First-principles data

Formula & System & Theory & Remark & Adsorbate-induced VL shift vs. the surface before adsorption [eV] \\
\hline
hydroxylated α-cristobalite SiO2(101) (single silanols, 4.9 OH/nm²) & adsorbed product of the step O-MoCl4* + AlMe3 → O-MoMeCl3* + AlMe2Cl (earlier: MoCl5 binds at O-H and loses Cl as HCl), surface coverage 0.61 nm⁻² & r²SCAN on r²SCAN+rVV10 geometries & the product may have lower forms & -0.10 \\
Si(100)-p(2×2) (clean, buckled dimers) & reacted H2Se (split into HSe (on Si) and H (on Si)), surface coverage 0.85 nm⁻² & r²SCAN on r²SCAN+rVV10 geometries & other products may be lower & 0.04 \\
hydroxylated (111) surface of MgO with a bridging OH coverage of 13.1 nm⁻² & intact adsorbed HfCl4, surface coverage 1.09 nm⁻² & r²SCAN on r²SCAN+rVV10 geometries & - & 3.97 \\
bare bixbyite In2O3(111) & reacted EtSH (split into C2H5S (on In) and H (on O)), coverage 0.56 per nm² & r²SCAN on r²SCAN+rVV10 geometries & other products may be lower & -0.42 \\
amorphous HfO2 with 6.7 OH per nm² & adsorbed product of the step O-H* + AlEt3 → O-AlEt2* + C2H6, coverage 0.84 per nm² & r²SCAN on r²SCAN+rVV10 geometries & one small patch, and a learned potential made the glass; the product may have lower forms & 0.61 \\
(10-10) surface of AlN with one OH group bound to each outermost aluminum atom and one hydrogen atom to each outermost nitrogen atom & reacted HCl (split into Cl (with no bond to the surface) and H (on O)), surface coverage 1.08 nm⁻² & r²SCAN on r²SCAN+rVV10 geometries & the surface is metastable, as it has a lower form; other products may be lower & 0.70 \\
bare a-InGaZnO4 & intact adsorbed GaEt3, surface coverage 0.86 nm⁻² & r²SCAN on r²SCAN+rVV10 geometries & one small patch, and a learned potential made the glass; partly dissociated, with a bond stretched by over 18%; at best metastable, as a reacted form is lower & -0.75 \\
amorphous Al2O3 with 7.2 OH per nm² & intact adsorbed TaCl5, coverage 0.90 per nm² & r²SCAN on r²SCAN+rVV10 geometries & one small patch, and a learned potential made the glass; the surface is metastable, as it has a lower form; a bond of the surface opens & 1.52 \\
β-Si3N4(0001) surface with 6.0 NH2 and 6.0 NH groups per nm² & adsorbed product of the step N-WF5* + NH3 → N-WF4(NH2)* + HF (earlier: WF6 binds at N-H and loses F as HF), surface coverage 0.67 nm⁻² & r²SCAN on r²SCAN+rVV10 geometries & the product may have lower forms & 1.44 \\